DFT (PBEsol) gives Li incorporated on the Cu sublattice (LiCu) (site 2 of 3) in monoclinic Y6CoCu5 (C2/m) (substituted fraction x = 1/10) a substitution energy E_sub of 0.57 eV.